DFT results

formula	case	method	remark	result
bare TiN(100)	O atom (bonded to C, and to Ti of the surface) of intact adsorbed tBuCOOH, coverage 0.86 per nm²	r2SCAN on r2SCAN+rVV10 geometries	at best metastable, as a reacted form is lower; the hole is probably overscreened in this small cell	Bader charge of O with the core hole (hole charge included) -0.74 e; increase in the adsorbate's Bader electron population with the core hole (an overestimate of the charge transfer) 0.54
clean Si(001)-2×1	band of the scissor of PH2 bonded to Si (one mode per cell) at the reacting site after the step PH3(g) → PH2* + H* (at the two atoms of one dimer (bare Si and bare Ge)), 2.4 nm² cell	r2SCAN+rVV10	not checked against measurements; this method's intensities are noisy on Si and Ge, and weak ones by twofold or more; the product may have lower forms	IIR per cell (E ⊥ surface) 2.5 km/mol